Calculated properties

formula; symmetry; system; functional; remark; result
hexagonal VB3; P63/mmc; (10-13)-oriented surface; r²SCAN; -; surface energy γ 3.0 J/m²
cubic Ag4SCl2; Fd-3m; -; r²SCAN+rVV10; -; net spin moment 0.0 Bohr magnetons per atom
CuTcO4; Cmcm; -; r²SCAN+U+rVV10; -; formation enthalpy -1.3 eV per atom
tetragonal SrMgSi4O10; P4/ncc; -; r²SCAN; -; net spin moment 0.0 Bohr magnetons per atom
IrGe2; Cmce; -; r²SCAN; -; calculated band gap 0.0 eV
trigonal thulium oxyselenide; P-3m1; -; r²SCAN; -; volume 16 Å^3/atom
Mg3In2AlP3Se2S; Pmn21; -; r²SCAN+rVV10; -; "D_calc 3.49 g/cm3; energy above the lowest-energy combination of other phases 77 meV per atom; atomization energy per atom 3.74 eV per atom"
monoclinic ordered Cs0.5Li1.5Ni5TeO9; C2/m; -; r²SCAN+U; -; "shear modulus G 33 GPa; Young's modulus E 89 GPa"
monoclinic Sr2AuO3; C2/m; -; r²SCAN; -; "calculated min. direct gap 1.63 eV; calculated fundamental gap including spin–orbit effects 1.44 eV"
MnCoPt2; P2/m; -; r²SCAN; -; volume 14 Å^3/atom
rhombohedral Cd9In14GeS32; R3m; -; r²SCAN; -; volume 23 Å^3/atom
Mg3Rh2Cu2CdSb4; P-4m2; (201) surface; r²SCAN+rVV10; -; surface energy γ 1.1 J/m²
monoclinic Mg3Si4O10(O2); Cc; (010)-oriented surface; r²SCAN+rVV10; perhaps lowered by a distortion; surface energy γ 1.4 J/m²
ZrCoSn; P-62m; -; r²SCAN; -; "maximum on-site magnetic moment 1.33 Bohr magnetons; magnetization 0.00 T; absolute DOS spin polarization at EF 0.00 %; lowest energy among non-FM spin configurations, referenced to FM -90 meV per magnetic atom"
Ti2HgN; Cmcm; -; r²SCAN; -; formation enthalpy -1.1 eV per atom
trigonal KSnAs; P-3m1; -; r²SCAN+rVV10; -; net spin moment 0.0 Bohr magnetons per atom
hexagonal Zr5CuSn3; P63/mcm; -; r²SCAN; -; "D_calc 7.65 g/cm3; energy above the lowest-energy combination of other phases -16 meV per atom; atomization energy per atom 5.28 eV per atom; DOS at the Fermi level 0.75 per eV per atom"
Hf3C2Bi2; R-3m; -; r²SCAN; -; "D_calc 11.75 g/cm3; atomization energy per atom 6.34 eV per atom; DOS at the Fermi level 0.232 per eV per atom"
orthorhombic Pb4BiFeTi4O15; Cmm2; -; r²SCAN+U; -; net spin moment 0.0 Bohr magnetons per atom
rhombohedral TlNb2S4; R-3m; -; r²SCAN+rVV10; -; "D_calc 5.89 g/cm3; energy above the lowest-energy combination of other phases 69 meV per atom; atomization energy per atom 5.14 eV per atom; DOS at the Fermi level 0.62 per eV per atom"
Cs2Ga7Te; R-3m; -; r²SCAN+rVV10; -; net spin moment 0.0 Bohr magnetons per atom
monoclinic BiMgO(PO4); P21/c; -; r²SCAN; -; formation enthalpy -2.4 eV per atom
K5AgPb3I12; P1; -; HSEsol; -; net spin moment 0.0 Bohr magnetons per atom
trigonal Ag2Ta6N5; P-3m1; -; LDA; -; net spin moment 0.0 Bohr magnetons per atom